Simulation summary

According to r²SCAN, Pr2Pd2Cd (P4/mbm) has a bulk modulus of 77 GPa.

According to r²SCAN, Ta4Sn (C2/m) has a bulk modulus of 180 GPa.

At the r²SCAN+rVV10 level, Ti4CN3 (R-3m) shows a bulk modulus of 292 GPa.

According to r²SCAN, rubidium-intercalated graphite (RbC8) has a bulk modulus of 105 GPa.